formula & symmetry & case & functional & CBM effective mass [m_0] \\
\hline
tetragonal AlB$_{4}$N$_{5}$ & I-4 & uniaxial strain ε = -3% along [001] & PBEsol & 0.46 \\